Calculated properties

Formula & Space group & System & experiment & Theory & Remark & Total (electronic + ionic) dielectric constant \\
\hline
orthorhombic potassium niobium oxide & - & -2.4% biaxial strain in the (001) plane & unstrained KNbO3 (perovskite, Amm2): static permittivity = 700 (298 K) & DFT (r2SCAN) & - & 29.8 \\
RbNaAuBi & Ama2 & - & - & DFT (r2SCAN) & doubtful & 16.9 \\
ordered Rb$_{0.5}$Na$_{0.5}$SnCl$_{3}$ & R3 & - & - & DFT-PBEsol & - & 19.0 \\
Ag$_{2}$BeI$_{4}$ & I$\bar{4}$2m & - & - & DFT-PBEsol & - & 6.3 \\
Sc3SbGa4O12 & P2 & - & - & DFT-PBEsol & - & 20.9 \\
In$_{3}$ScCd$_{2}$O$_{8}$ & R$\bar{3}$m & - & - & DFT (r2SCAN) & - & 11.4 \\
rubidium tetrachlorozincate (Rb$_{2}$ZnCl$_{4}$) & I4/mmm & - & - & DFT (LDA) & - & 9.2 \\
ordered MgSiP$_{1.5}$As$_{0.5}$ & C2 & - & - & DFT-PBEsol & doubtful & 11.7 \\
Al$_{2}$SSe$_{2}$ & Cc & +1% biaxial strain in the (010) plane & - & DFT-PBEsol & - & 9.4 \\
ThMg$_{2}$S$_{4}$ & Cmmm & - & - & DFT (r2SCAN) & - & 21.7 \\
PbZrCaSrO6 & R3 & +1.6% uniaxial strain along [1-100] & - & DFT-PBEsol & - & 22.8 \\
GaBP$_{2}$ & Cm & - & - & DFT-PBEsol & - & 11.8 \\
monoclinic Pb3CdSSeTe2 & Cm & - & - & DFT-PBEsol & doubtful & 56.2 \\
Na2SiTeO6 & R3 & - & - & DFT-PBEsol & - & 7.9 \\
thorium nitride chloride (ThNCl) & R$\bar{3}$m & - & - & DFT-PBEsol & - & 11.8 \\
BiSc$_{2}$LiO$_{6}$ & R3 & at 8 GPa & - & DFT-PBEsol & - & 15.1 \\
LiNaTe & P4$_{2}$/mmc & - & - & DFT-PBEsol & - & 10.8 \\
Al$_{3}$P$_{2}$As & Imm2 & - & - & DFT-PBEsol & - & 10.9 \\
Ti$_{3}$La$_{4}$O$_{12}$ & R$\bar{3}$ & +1.2% biaxial strain in the (11-20) plane & - & DFT (r2SCAN) & - & 70.3 \\
monoclinic yttria & C2/m & +2.25% shear strain between [100] and [010] & unstrained Y2O3 (cubic, Ia-3): static permittivity = 15 & DFT (r2SCAN) & - & 20.7 \\
α-tellurium dioxide & - & -1% biaxial strain in the (110) plane & unstrained TeO2 (P41212): static permittivity = 23.44 (single crystal) & DFT-PBEsol & - & 27.5 \\
NaGaO2 & R-3m & - & - & DFT (r2SCAN) & - & 10.1 \\
RhAgRb$_{2}$F$_{6}$ & Fm$\bar{3}$m & on the lattice of Cs2AgRhF6 & - & DFT (r2SCAN) & - & 9.2 \\
Al3GaP2AsSb & Pmm2 & - & - & DFT-PBEsol & doubtful & 12.6 \\